Computed values

[PBEsol] MnNi7 (Fm-3m), -2.25% biaxial strain in the (001) plane: density of electronic states g(E) within roughly 0.2 eV on either side of the Fermi level = 1.265 states/eV per atom, spin polarization P close to the Fermi level = -51.68 %, largest local spin magnetic moment μ_spin = 3.088 μB, strain energy per atom = 10.65 meV per atom, mean in-plane normal stress in the tension-positive convention = -7.363 GPa